Simulation summary

When rutile SnO2 in P42/mnm (at 15 GPa) is calculated with PBEsol, the volumetric change is -6.530 %.